First-principles data

## SrNiIn4 [Cmcm, orthorhombic], r2SCAN-relaxed structure, a < c < b
r2SCAN + SOC + Boltzmann transport with a constant relaxation time results
remark: the same calculation in r2SCAN missed its lab check on Hall coefficients for a constant mean free path
ordinary Hall coefficient for B ∥ a and ωcτ ≪ 1 at 295 K (RH < 0 for electrons): -0.471 ×10⁻¹⁰ m³/C
ordinary Hall coefficient for B ∥ b and ωcτ ≪ 1 at 295 K (RH < 0 for electrons): 0.701 ×10⁻¹⁰ m³/C
weak-field ordinary Hall constant at 295 K for a c-axis field (positive if hole-like): 2.69 ×10⁻¹⁰ m³/C
directionally averaged low-field Hall coefficient R0 at T = 295 K: 0.973 ×10⁻¹⁰ m³/C

## methylated a-SiO2 representing SiOCH, with surface densities of 2.8 nm⁻² for Si-CH3 and 1.4 nm⁻² for OH, reaction O-H* + Ru(dmpd)2 → O-Ru(dmpd)* + Hdmpd (Ru(dmpd)2 = bis(2,4-dimethylpentadienyl)ruthenium) at a full inhibitor layer of acetic acid (bound by AcOH + OH* → C2H3O2* + H2O; 0.7 per nm²), slab cell with a surface area of 1.45 nm²
rev-vdW-DF2//r2SCAN+rVV10 results
remark: not checked against measurements; a higher saddle may lie on the way; from a constrained structure, not a true saddle; one patch of a glass that a learned potential made; the slab may have a lower form; the true top may be higher
transition-state energy referenced to the reactants at infinite separation: 2.06 eV
activation energy from the adsorbed state: 2.62 eV
change in transition-state energy due to the inhibitor (inhibited − uninhibited, most favorable site on each): 1.55 eV

## hydroxylated monoclinic HfO2(-111), with 2.3 terminal OH and 2.3 bridging OH per nm², C atom (in C12H15HfO; bonded to 3 H and C; one of 2 alike) of the adsorbed product of the step O-Hf(MeCp)2(OMe)* + H2O → O-Hf(MeCp)2(OH)* + MeOH (earlier: Hf(MeCp)2Me(OMe) binds at O-H and loses Me as CH4), coverage 0.76 per nm²
r2SCAN+rVV10 results
remark: the product may have lower forms
C–H bond length: 1.09 angstrom
d(C–C): 1.49 angstrom
vertical position with respect to the top non-H surface atom prior to adsorption: 2.9 angstrom

## unmodified tungsten (110), ordered monolayer of the thiol C6H5F9S (R-SH → RS* + ½ H2, R = 1H,1H,2H,2H-perfluorohexyl), 2.36 molecules/nm², 1 per cell
optB88-vdW on rev-vdW-DF2 geometries results
remark: not checked against measurements
reaction energy per molecule relative to the uncoated surface and gas-phase molecules (negative = favorable): -2.99 eV